Q: What does rev-vdW-DF2 give for CO* → C* + O* on Si-terminated NiSi$_{2}$(111) with 15.6 Si/nm² preadsorbed (1.15 nm² surface supercell) (remark: not checked against measurements; the surface itself rearranges; an adsorbed state may be short-lived)?
A: The energy of reaction with all species adsorbed separately is -0.37 eV.